{"formula": "NbO2I", "sg": "Ama2, orthorhombic", "xc": "DD-r²SCANH with spin-orbit coupling", "energy by which the lowest direct gap exceeds the band gap with the DD-r2SCANH functional [eV]": 0.23}
{"formula": "Sn3In14Mg3Y4N24", "sg": "P3, trigonal", "xc": "HSEsol", "volume [A^3/atom]": 14.8}
{"formula": "GaCo4LiO8", "sg": "P213, cubic", "xc": "r²SCAN+U", "volume [A^3/atom]": 9.2}
{"formula": "Y2O3", "sg": "R-3c", "observed": "Y2O3 (cubic, Ia-3): band gap = 5.6 eV", "xc": "DD-r²SCANH with spin-orbit coupling", "theoretical band gap [eV]": 7.18}